DFT results

monoclinic gallium oxide, Br on the O site (Br_O), charge +2, spin 1/2, on the O site with 3 Ga at a mean 1.91 Å, about C1 symmetry, nucleus: Ga with 5 O at 1.90 to 2.05 Å and 1 Br at 2.64 Å, 4.91 Å from the atom with the most spin by r²SCAN on HSE06 geometries (remark: this charge is never the stable one; the isotropic part lacks core polarization; in a test radical the isotropic part was over 25% off the all-electron value) → gallium-69 contact hyperfine constant -24.9 MHz, ⁶⁹Ga anisotropic hyperfine parameter b (A∥ = a + 2b) 3.25 MHz
aq. HO₂⁻ oxidation of SiH(SiH₃)F-SiH₃ (Si-Si bond, Si cluster model), with 3 more explicit water molecules and 1 mol dm⁻³ etchant, oxidation in more than one step, not the most favourable route found by ωB97M-V/C-PCM//B3LYP-D4 (remark: this method missed its lab check; rough, as a constrained structure stands in for a saddle) → Gibbs energy of activation at 25 °C taken as the largest increase from the reactants or any preceding minimum 35.7 kJ mol⁻¹
H-saturated Si(100)-2×1 (two H per dimer, one on each Si), band of the skeletal bend at N bonded to two C and Hf (mixed with the symmetric N-C stretch of CH2 bonded to C and N; rock of CH3 bonded to C; the highest in wavenumber of 3 such; one mode per cell) at the reacting site after the step Si-H* + Hf(NEt2)4 → Si-Hf(NEt2)3* + HNEt2, slab model with a cell area of 1.2 nm² by PBEsol (remark: not checked against measurements; the product may have lower forms; rough, from few k-points) → integrated IR absorption intensity per cell, summed over both in-plane polarisations 21 km/mol
PSG with a 1:8 P:Si atomic ratio (modeled as Si₃₂P₄O₇₄), reaction P-O + CH3OH → P-OCH3 + H-O of one molecule with one P-O bond, one typical site, d(P–O) = 1.56 Å, ∠P–O–Si = 124°, attacked P coordination 4 O, leaving O coordination 1 P + 1 Si by PBE0-D3(BJ) on r²SCAN+rVV10 geometries (remark: the glass is a bond-switching model; the search may have missed a lower form) → theoretical HOMO–LUMO gap of the product cell at Γ 7.89 eV
amorphous SiO₂ with 4.1 OH groups/nm², C atom (in a molecule with no bond to the surface; bonded to 3 H and Si; one of 3 alike) of intact adsorbed SiMe3(OH), surface coverage 0.69 nm⁻² by r²SCAN ΔSCF on r²SCAN+rVV10 geometries (remark: its lab check passed, but had no case like this; one small patch, and a learned potential made the glass; the surface is metastable, as it has a lower form) → binding energy Eb of the carbon 1s level with respect to the vacuum level of the surface without adsorbates (calibrated to one measured line) 289.42 eV
unsupported (010) nanosheet comprising 3 cationic layers of orthorhombic Pca21-HfO₂, bulk polarization along c, pristine surfaces by LDA on r²SCAN+rVV10 geometries (remark: not checked against measurements; it may have no barrier to the lower form; only metastable) → magnitude of the vacuum-level offset between the two faces 0.21 eV
RuAl (Pm-3m), In on Al's site by optB86b-vdW on r²SCAN geometries (remark: not checked against measurements) → In impurity formation energy, referenced to bulk In and bulk Al 2.04 eV
P migration along the coincidence-lattice interface of Cu(111) with Si-terminated 3C-SiC(111), 13:9 lattice match, 13.9° rotation, strains of -1.4% and -1.4% in SiC by RPBE (remark: the same calculation in r2SCAN missed its lab check; an idealized interface; may depend on the cell's width) → activation energy difference relative to bulk diffusion, along the easiest direction 0.65 eV, Ea,gb(min) − Ea,bulk + ΔE_seg -0.17 eV
wurtzite GaN (P63mc), Mn on Ga's site next to Zn on Ga's site, charge +1, spin 1, about Cs symmetry, nucleus: Mn with 4 N at 1.75 to 1.83 Å, part of the defect and with the most spin by r²SCAN on HSE06 geometries → spin-up minus spin-down electron count in the atom's Voronoi cell 1.964 electrons
w-aluminum nitride, Ti–Zr defect pair (Ti_Al–Zr_Al), charge -1, spin 1/2, about Cs symmetry, nucleus: Zr with 5 N at 2.09 to 2.59 Å, part of the defect and with the most spin by r²SCAN on HSE06 geometries (remark: hardly checked against measurements for such a metal; the ground state is unsure; the orbital term is left out, and may be large; the isotropic part lacks core polarization; in a test radical the isotropic part was over 25% off the all-electron value) → ⁹¹Zr dipolar hyperfine term T (A∥ = a_iso + 2T) 6.15 MHz
wurtzite Zn0.67Mg0.33O with Ti on 4.17% of the cation sites and compensating vacancies on 4.17% of the cation sites, stress-free, one quasi-random Zn28Mg16Ti2O48 cell by r²SCAN+rVV10 → volumetric mass density 4.607 g/cc
Ru(0001) fully covered with fcc-site H, Cl atom (bonded to Ga; one of 3 alike) of intact adsorbed GaCl3, surface coverage 0.99 nm⁻² by RPBE ΔSCF on r²SCAN+rVV10 geometries (remark: its lab check passed, but had no case like this) → EB(Cl 2p3/2) (EF = 0, calibrated to one experimental line) 197.62 eV
zincblende silicon carbide, Be on the Si site (Be_Si), 3C polytype, charge -1, spin 1/2, about C3v symmetry, nucleus: Si with 4 C at 1.88 to 1.89 Å, 4.64 Å from the atom with the most spin, mean of 3 alike by HSE06 → spin-up minus spin-down electron count in the atom's Voronoi cell 0.005 electrons, integrated p spin density inside the atomic PAW sphere 0.002 electrons, d-orbital spin population in the atom's PAW sphere 0.001 electrons
MoO(CH₃O)₂Cl₂ + CH₃OH → MoO(CH₃O)₃Cl + HCl (gas-phase protonolysis) by r²SCAN-D4//ωB97X-D3(BJ) (remark: the same calculation in ωB97M-V missed its lab check on activation energies; the saddle lies below the separated products) → enthalpy barrier at 298 K with respect to the free reactants on the singlet potential energy surface -14.5 kJ mol⁻¹
diffusion of the N self-interstitial along the Σ5 (210)[001] symmetric tilt grain boundary in rock-salt TiN by r2SCAN (remark: not checked against measurements) → Em along [001] 0.27 eV, Em along [12̄0] 1.77 eV, minimum migration barrier over directions, relative to the bulk value -0.36 eV, migration barrier in the easiest direction minus the bulk's, plus the segregation energy -4.49 eV
β-Si3N4 (P63/m), C on N's site next to a vacancy of N, on the N site with 3 Si neighbours at a mean 1.73 Å and the N site with 3 Si neighbours at a mean 1.74 Å, net spin 0 μB at charge 0 and 1 μB at charge -1 by r2SCAN (remark: such energies were too low in their lab check) → vertical optical emission energy, conduction band to defect, charge 0 before capture 0.64 eV, vertical optical ionization energy, electron to the conduction band, initial charge state -1 3.20 eV, classical (Franck-Condon) emission energy for radiative hole capture at charge -1 1.79 eV, E_abs for hole photoemission to the valence band from q = 0 (vertical) 4.35 eV
Mo(100) with B at the transition state for inward diffusion, 1.3 × 10¹⁴ B atoms/cm², between the preferred subsurface site in the top 2.15 Å and the preferred site 2.15–4.3 Å deep by rev-vdW-DF2 → lower transverse-mode frequency of boron in the rigid-lattice approximation 537 1/cm, wavenumber ν̃ of the higher of two localised B modes across the path in a static lattice 647 1/cm
monoclinic ZrO2 (P21/c), Al on Zr's site next to Ge on Zr's site, charge 0, spin 1/2, about C1 symmetry, nucleus: O with 1 Al at 1.96 Å and 2 Zr at 2.02 to 2.04 Å, 2.5 Å from the atom with the most spin by HSE06 (remark: a lower, rearranged state exists) → ¹⁷O principal hyperfine coupling constant (smallest in magnitude) -0.85 MHz, ¹⁷O principal hyperfine coupling constant (middle by magnitude) -1.00 MHz, largest-magnitude principal value of the ¹⁷O hyperfine tensor -24.2 MHz, A_iso^core(¹⁷O) 6.22 MHz
cubic gold (Au) (Fm3̄m, cubic), dissolved Ag by optB86b-vdW on r²SCAN geometries (remark: the same calculation in r2SCAN missed its lab check on differences between solutes) → equilibrium activation enthalpy of vacancy-assisted diffusion, with its most stable site as the zero of energy 1.21 eV
the aqueous equilibrium [Sr(H2O)9]²⁺ + Br⁻ ⇌ [SrBr(H2O)6]⁺ + 3 H2O by ωB97M-V/SMD//B3LYP-D4 with no outer waters (remark: this method missed its lab check; the method's mean absolute error on like measurements is 9.3 log units) → log10 of the association constant at 25 °C 2.5, ΔrG° at 25 °C -14.2 kJ mol⁻¹
cadmium-doped InAlP₂ (P-4m2) containing 6.8×10²⁰ cm⁻³ of substitutional Cd_In (6.25% of that sublattice), chemically ordered alloy, periodic neutral impurities, r2SCAN lattice of the undoped host, spin-orbit coupling neglected by TASK on r²SCAN geometries (remark: not checked against measurements) → root-mean-square matrix element for hole scattering by dopants, multiplied by the cell volume, at wavevector transfer 0.55 Å⁻¹ and 0.19 eV from the band edge 82 eV Å³
ordered Hf₀.₅Zr₀.₅O₂ (Pc, monoclinic), Al–W defect pair (Al_Zr–W_Hf), polar orthorhombic phase, Hf and Zr in alternate (001) planes, charge +2, spin 1/2, about C1 symmetry, nucleus: O with 1 W at 1.97 Å and 2 Zr at 2.09 to 2.39 Å, 2.7 Å from the atom with the most spin by HSE06 → isotropic ¹⁷O HFCC -7.78 MHz, axial component of the ¹⁷O hyperfine tensor, (A∥ − A_iso)/2 -6.96 MHz, ¹⁷O CQ -3.59 MHz, EFG asymmetry parameter η 0.73, spin-up minus spin-down electron count in the atom's Voronoi cell 0.038 electrons, site-projected net spin of s character (PAW sphere) 0.001 electrons
cubic ordered Ga₀.₈₇₅Al₀.₁₂₅As (F4̄3m, cubic), C on the As site (C_As), ordered alloy, 16e site, 1 Al + 3 Ga neighbours at a mean 2.45 Å by r²SCAN with HSE06 band edges (remark: this method missed its lab check) → highest stable defect charge state 0.00 e, minimum stable charge state -1 e
V_O near the a-La₂O₃/a-SiO₂ interface, site in the amorphous La₂O₃ film, 5.8 Å off interface 2, CN = 3 (La) by HSE06 (remark: one site in one model; a lower structure may be missing; this method missed its lab check) → Hubbard U of the defect level, U_eff, with q = +1 as the middle charge state 0.34 eV